When PoGa2S4 (I4/m) ((001)-plane biaxial strain: +1.2%) is calculated with r2SCAN meta-GGA, the lattice constant a is 7.613 Å, the unit-cell parameter c is 6.141 Å, the volumetric mass density is 4.447 g/cm^3, the mean distance to the closest neighbouring atom is 2.366 Å, the minimum distance from S to its nearest neighbors is 2.298 Å and the maximum distance from S to its first-shell neighbors is 2.298 Å.

When Ga3Al2As2Sb3 (R3m) is calculated with HSE06 hybrid DFT, the lattice constant a is 4.213 Å, the unit-cell parameter c is 51.63 Å, the volumetric mass density is 4.885 g/cm^3 and the mean distance to the closest neighbouring atom is 2.548 Å.

When ScPdAg (Fmm2) is calculated with r2SCAN meta-GGA, the lattice constant a is 4.872 Å, the b lattice parameter is 4.874 Å, the unit-cell parameter c is 8.922 Å, the volumetric mass density is 8.128 g/cm^3, the mean distance to the closest neighbouring atom is 2.813 Å and the average distance between Ag and its 10 nearest neighbours is 2.895 Å.

Measurements on ZrPd2Al (Fm-3m) find a = 6.39 Å (L2_1, polycrystal, powder XRD Rietveld). We ran r2SCAN meta-GGA on L21 ZrPd2Al and found that its lattice constant a is 6.423 Å, its volumetric mass density is 8.299 g/cm^3, its mean distance to the closest neighbouring atom is 2.781 Å, its minimum distance from Pd to its nearest neighbors is 2.781 Å and its maximum distance from Pd to its first-shell neighbors is 2.781 Å.

We ran r2SCAN meta-GGA on Ag3SbO4 (P-43n) and found that its lattice constant a is 6.271 Å, its volumetric mass density is 6.861 g/cm^3, its mean distance to the closest neighbouring atom is 2.072 Å, its minimum distance from Sb to its nearest neighbors is 1.898 Å and its maximum distance from Sb to its first-shell neighbors is 1.898 Å.

We ran r2SCAN meta-GGA on MnFeB2 (Amm2) ((001)-plane biaxial strain: +3%) and found that its lattice constant a is 3.016 Å, its b lattice parameter is 3.051 Å, its unit-cell parameter c is 7.563 Å, its volumetric mass density is 6.318 g/cm^3, its mean distance to the closest neighbouring atom is 1.989 Å and its minimum distance from Fe to its nearest neighbors is 2.181 Å.

When YSc3O8 (Cm) ((010)-plane biaxial strain: +0.8%) is calculated with r2SCAN meta-GGA, the lattice constant a is 12.96 Å, the b lattice parameter is 3.431 Å, the unit-cell parameter c is 6.674 Å, the volumetric mass density is 4.337 g/cm^3, the mean distance to the closest neighbouring atom is 1.907 Å and the minimum distance from Sc to its nearest neighbors is 2.061 Å.

When RbPbTlBr6 (P312) is calculated with r2SCAN meta-GGA, the lattice constant a is 7.578 Å, the unit-cell parameter c is 7.323 Å, the volumetric mass density is 4.452 g/cm^3, the mean distance to the closest neighbouring atom is 2.884 Å, the minimum distance from Tl to its nearest neighbors is 2.780 Å and the maximum distance from Tl to its first-shell neighbors is 2.780 Å.

We ran r2SCAN meta-GGA on MgLaPdAg (R3m) and found that its lattice constant a is 4.677 Å, its unit-cell parameter c is 14.56 Å, its volumetric mass density is 6.817 g/cm^3 and its mean distance to the closest neighbouring atom is 2.837 Å.

We ran r2SCAN meta-GGA on HgGa4P4Te (R3m) (-2.4% biaxial strain in the (0001) plane) and found that its lattice constant a is 3.850 Å, its unit-cell parameter c is 51.00 Å, its volumetric mass density is 5.563 g/cm^3, its mean distance to the closest neighbouring atom is 2.390 Å, its minimum distance from Ga to its nearest neighbors is 2.354 Å and its maximum distance from Ga to its first-shell neighbors is 2.618 Å.

We ran r2SCAN meta-GGA on GaAlBAs3 (P3m1) and found that its lattice constant a is 3.808 Å, its unit-cell parameter c is 9.463 Å, its volumetric mass density is 4.642 g/cm^3, its mean distance to the closest neighbouring atom is 2.269 Å, its minimum distance from Al to its nearest neighbors is 2.387 Å and its maximum distance from Al to its first-shell neighbors is 2.436 Å.

We ran r2SCAN meta-GGA on VCrNi8 (P4/m) (+2.4% biaxial strain in the (001) plane) and found that its lattice constant a is 5.686 Å, its unit-cell parameter c is 3.341 Å, its volumetric mass density is 8.800 g/cm^3, its mean distance to the closest neighbouring atom is 2.442 Å, its minimum distance from Cr to its nearest neighbors is 2.433 Å and its maximum distance from Cr to its first-shell neighbors is 2.543 Å.

When SrCaS4 (P2/c) is calculated with HSE06 hybrid DFT, the lattice constant a is 8.720 Å, the b lattice parameter is 4.533 Å, the unit-cell parameter c is 8.582 Å, the volumetric mass density is 2.848 g/cm^3, the mean distance to the closest neighbouring atom is 2.392 Å and the β angle of the conventional unit cell is 118.4 deg.

When SnGe5S2Te4 (Cm) is calculated with r2SCAN meta-GGA, the lattice constant a is 18.93 Å, the b lattice parameter is 4.102 Å, the unit-cell parameter c is 8.742 Å, the volumetric mass density is 5.454 g/cm^3, the mean distance to the closest neighbouring atom is 2.689 Å and the β angle of the conventional unit cell is 108.6 deg.

We ran DFT (PBEsol) on SrAgO2 (P4/mmm) and found that its lattice constant a is 4.167 Å, its unit-cell parameter c is 3.342 Å, its volumetric mass density is 6.510 g/cm^3 and its mean distance to the closest neighbouring atom is 2.230 Å.

Measurements on ZnTe (F-43m) find a = 6.102 Å (zincblende) and a density of 5.636 g/cm³ (zincblende). We ran r2SCAN meta-GGA on ZnTe (F-43m) and found that its lattice constant a is 6.114 Å, its volumetric mass density is 5.609 g/cm^3, its mean distance to the closest neighbouring atom is 2.647 Å, its minimum distance from Zn to its nearest neighbors is 2.647 Å and its maximum distance from Zn to its first-shell neighbors is 2.647 Å.